[r2SCAN meta-GGA] Ti6N (P-31m): volume = 15.4 Å³ per atom
[HSEsol] NaCu11Nb4Te16 (I-42m): volume = 27.0 Å³ per atom
[HSE06 hybrid DFT] Tl2Ti2O5 (C2/m): calculated least direct gap = 3.26 eV, calculated band gap with spin-orbit coupling = 3.12 eV, density = 6.57 g/cm³, energy above competing phases = 38 meV/atom
[r2SCAN meta-GGA] potassium plumbite (P-1, no. 2): formation energy = -1.41 eV per atom